{"formula": "trigonal SnSeTe", "sg": "No. 164", "xc": "LDA", "density of states within about 0.2 eV of the Fermi energy [states/eV per atom]": 0.678}
{"formula": "Mg2AuCu", "sg": "P4/mmm", "xc": "mBEEF", "density of states within about 0.2 eV of the Fermi energy [states/eV per atom]": 0.270, "⟨vF⟩ [10⁵ m/s]": 11.88}
{"formula": "tetragonal NbGe2", "sg": "No. 139", "xc": "r²SCAN+SOC", "density of states within about 0.2 eV of the Fermi energy [states/eV per atom]": 0.292, "⟨vF⟩ [10⁵ m/s]": 7.319}
{"formula": "trigonal SnGe6C", "sg": "No. 156", "case": "under uniaxial strain of +1.5% in the [0001] direction", "xc": "r²SCAN", "density of states within about 0.2 eV of the Fermi energy [states/eV per atom]": 0.164, "E_strain [meV atom⁻¹]": 2.637, "σ (uniaxial, tension positive) [GPa]": 2.546}